Crystal; System; Functional; Remark; Result
bare ruthenium(0001); "reaction C3H7O* + H2 → iPrOH + H* at a full inhibitor layer of isopropanol (bound by iPrOH → C3H7O* + ½ H2; 3.8 per nm²), 1.57 nm² periodic slab model"; rev-vdW-DF2//r²SCAN+rVV10; "r2SCAN+rVV10 missed its lab check on layers' densities and losses; a lower path may exist; the adsorbed molecule has a nearly broken bond"; ΔE‡ (from the adsorbed state) 0.56 eV
amorphous Al₂O₃ surface bearing 7.2 OH groups per nm²; "reaction [C8H11O2Si]* + Mo(CO)6 → [C8H11O2Si]Mo(CO)5* + CO at a full inhibitor layer of trimethoxy(phenyl)silane (bound by SiPh(OMe)3 + H* → SiC8H11O2* + CH4O; 1.8 per nm²), at a gas pressure of 10 Pa, in a 1.11 nm² simulation cell"; transition-state theory on r²SCAN+rVV10; "not checked against measurements; one patch of a glass that a learned potential made; the slab has a lower form; with estimated vibrations"; "Arrhenius activation energy of the reaction from the adsorbed state at 250 °C 1.29 eV; log10(ν / s⁻¹) of the reaction out of the adsorbed state at 250 °C 12.9; common logarithm of the forward reaction rate coefficient (per second, from the adsorbed state) at 250 °C 0.4; log10 of the back-reaction rate constant in s⁻¹ at 250 °C 8.1; log10 of the reaction probability per impingement at T = 250 °C -11.2"
clean (100) surface of TiN; "trimethylgallium adsorbed on a full inhibitor layer of butanethiol (bound by BuSH → C4H9S* + ½ H2; 5.6 per nm²), less one molecule per cell,, 1.78 nm² periodic slab model"; r²SCAN+rVV10; the reference layer relaxed to a lower form; "nearest-neighbour distance from the molecule's Ga to inhibitor H 2.71 Å; vertical position of the precursor's Ga atom relative to the topmost non-hydrogen atom of the unperturbed layer, positive above 1.7 Å; net Bader charge of the adsorbed molecule 0.00 e"
amorphous SiO2 with 4.1 OH per nm²; "reaction C6H6O3P* + H* → PhPO3H2 at a full inhibitor layer of phenylphosphonic acid (bound by PhPO3H2 + OH* → PC6H6O3* + H2O; 3.4 per nm²), 1.45 nm² cell"; transition-state theory on ωB97M-V//r²SCAN+rVV10; "r2SCAN+rVV10 missed its lab check on layers' densities and losses; one patch of a glass that a learned potential made; the saddle may be that of another motion; the slab has a lower form"; "Arrhenius activation energy of the forward reaction at 250 °C 2.53 eV; log10 of the forward rate constant in s⁻¹ at 250 °C -9.4; log10 of the back-reaction rate constant in s⁻¹ at 250 °C 10.2"